According to DFT (r2SCAN), GaTcTi2 in P4/mmm has a R(450 nm) of 55 %, a R(550 nm) of 57 %, a R(633 nm) of 53 % and a R(650 nm) of 52 %. At the DFT (r2SCAN) level, Ba2RhPd3As4 in P-4m2 shows a R(450 nm) of 27 %, a R(550 nm) of 42 %, a R(633 nm) of 50 % and a R(650 nm) of 52 %. At the DFT (r2SCAN) level, inverse Heusler RhFe2Ge shows a R(450 nm) of 43 %, a R(550 nm) of 56 %, a R(633 nm) of 64 % and a R(650 nm) of 64 %. According to DFT (r2SCAN), Al4Pt5Pd4 in I4/m has a R(450 nm) of 54 %, a R(550 nm) of 59 %, a R(633 nm) of 62 % and a R(650 nm) of 63 %.